DFT results

1. FeGa₁₂Sc₄ [Im3̄m]: DFT (r2SCAN) volumetric mass density 6.28 g/cm^3, energy above the convex hull of competing phases 15 meV/atom, cohesive energy of the solid 3.70 eV per atom, total density of states (TDOS) at EF 0.31 per eV per atom
2. ordered Mg₀.₈Hg₀.₂S [R3m]: DFT (r2SCAN) volumetric mass density 3.26 g/cm^3, energy above the convex hull of competing phases 38 meV/atom, cohesive energy of the solid 3.56 eV per atom
3. BaK₂SnTe₄ [I4̄2m]: r²SCAN+rVV10 volumetric mass density 4.77 g/cm^3, energy above the convex hull of competing phases 2 meV/atom, cohesive energy of the solid 3.35 eV per atom; vs experiment: BaK2SnTe4 (cubic): density = 4.745 g/cm³ (single crystal, calculated from X-ray cell)
4. FeNi₂Se₄ [C2/m]: DFT (r2SCAN) volumetric mass density 6.50 g/cm^3, energy above the convex hull of competing phases 49 meV/atom, cohesive energy of the solid 3.77 eV per atom, total density of states (TDOS) at EF 0.43 per eV per atom
5. Fe₆Ga₆Mn [R3̄m]: DFT (r2SCAN) volumetric mass density 7.62 g/cm^3, energy above the convex hull of competing phases 88 meV/atom, cohesive energy of the solid 3.77 eV per atom, total density of states (TDOS) at EF 0.45 per eV per atom
6. K2Ca(SeO3)2 [R-3]: r²SCAN+rVV10 volumetric mass density 3.46 g/cm^3, cohesive energy of the solid 4.27 eV per atom
7. KS₄Ta₂ [Imm2], spin polarisation off: r²SCAN+rVV10 volumetric mass density 5.66 g/cm^3, cohesive energy of the solid 5.67 eV per atom, total density of states (TDOS) at EF 0.334 per eV per atom
8. Sc₅Te₃ [P6₃/mcm]: r²SCAN+rVV10 volumetric mass density 5.62 g/cm^3, energy above the convex hull of competing phases 102 meV/atom, cohesive energy of the solid 4.52 eV per atom, total density of states (TDOS) at EF 0.55 per eV per atom
9. Ti6C3N2H [C2/m]: DFT (r2SCAN) volumetric mass density 4.96 g/cm^3, energy above the convex hull of competing phases 19 meV/atom, cohesive energy of the solid 6.52 eV per atom, total density of states (TDOS) at EF 0.34 per eV per atom
10. Ti6PtSb [Pm-3]: DFT (r2SCAN) volumetric mass density 7.52 g/cm^3, energy above the convex hull of competing phases 5 meV/atom, cohesive energy of the solid 5.11 eV per atom, total density of states (TDOS) at EF 0.74 per eV per atom
11. BiSb7(PO4)8 [Cm]: rev-vdW-DF2 volumetric mass density 4.61 g/cm^3, energy above the convex hull of competing phases 3 meV/atom
12. FeGa₂Pt₅ [Cmmm]: DFT (r2SCAN) volumetric mass density 16.55 g/cm^3, energy above the convex hull of competing phases 17 meV/atom, cohesive energy of the solid 5.34 eV per atom, total density of states (TDOS) at EF 0.27 per eV per atom
13. Br₃₂Ga₈Ge₃Pt [C2/m]: rev-vdW-DF2 volumetric mass density 4.17 g/cm^3
14. La₂Sb₄Zn [P4̄m2]: DFT (r2SCAN) volumetric mass density 6.82 g/cm^3, energy above the convex hull of competing phases -24 meV/atom, cohesive energy of the solid 3.73 eV per atom, total density of states (TDOS) at EF 0.39 per eV per atom
15. Al₁₂Ca [I4/mmm]: DFT (r2SCAN) volumetric mass density 2.64 g/cm^3, energy above the convex hull of competing phases 39 meV/atom, cohesive energy of the solid 3.53 eV per atom, total density of states (TDOS) at EF 0.39 per eV per atom
16. In₂O₉Sc₄ [P3̄c1]: DFT (r2SCAN) volumetric mass density 5.09 g/cm^3, energy above the convex hull of competing phases 39 meV/atom, cohesive energy of the solid 6.25 eV per atom